DFT results

## Mo1 Ti2 Zn1(001) surface (P4/mmm, tetragonal)
the study of adsorption in HSE06 (starting from r²SCAN's structures) results
HSE06 adsorption energy of CO: -3.239 eV

## La2 Pb1 Te1(110) surface (P4/mmm, tetragonal)
the study of adsorption in HSE06 (starting from r²SCAN+rVV10's structures) results
HSE06 adsorption energy of CO: -0.50 eV

## ordered Mg0.75Zn0.25Te(100) surface (P-43m, cubic)
the study of adsorption in HSE06 (starting from r²SCAN's structures) results
HSE06 adsorption energy of CO: -0.24 eV

## Rh5 Si3 Zr2(010) surface (Cmc2_1, orthorhombic)
the study of adsorption in HSE06 (starting from r²SCAN's structures) results
HSE06 adsorption energy of CO: -1.834 eV

## cubic indium monophosphide(110) surface (F-43m, cubic)
the study of adsorption in HSE06 (starting from r²SCAN's structures) results
HSE06 adsorption energy of CO: -0.19 eV

## As1 Cu1 O1 Y1(102) surface (P4/nmm, tetragonal)
the study of adsorption in HSE06 (starting from r²SCAN's structures) results
HSE06 adsorption energy of CO: -0.49 eV

## rock-salt hafnium(III) nitride(110) surface
the study of adsorption in HSE06 (starting from r²SCAN's structures) results
HSE06 adsorption energy of CO: -1.511 eV

## Ag2H3C6O4SCl(100) surface (P2_1/c, monoclinic)
the study of adsorption in HSE06 (starting from r²SCAN+rVV10's structures) results
HSE06 adsorption energy of CO: -0.01 eV